Simulation summary

Formula, Symmetry, Theory, Static dielectric constant
NaCuSiS3, Cc, DFT-r2SCAN, 8.2